Simulation summary

transition-state theory on r²SCAN+rVV10 run on amorphous HfO2 with 6.7 OH/nm², reaction O-H* + Y(MeCp)3 → O-Y(MeCp)2* + MeCpH (Y(MeCp)3 = tris(methylcyclopentadienyl)yttrium), 1.19 nm² cell, gas at 10 Pa (remark: this method missed its lab check on sticking probabilities; a lower path may exist; crowded by its periodic images; one patch of a glass that a learned potential made) finished: Arrhenius activation energy of the reaction from the adsorbed state (250 °C) = 0.51 eV, log10 of the prefactor of the reaction from the adsorbed state in s⁻¹ (250 °C) = 12.6, log10 of the rate constant of the reaction from the adsorbed state in s⁻¹ (250 °C) = 7.7